Calculated properties

Crystal & Space group & Theory & V/N [Å³ per atom] \\
\hline
ThMgIr2H6 & R-3m & r2SCAN meta-GGA & 10 \\
Ca2HgOsO6 & R3 & r2SCAN meta-GGA & 15 \\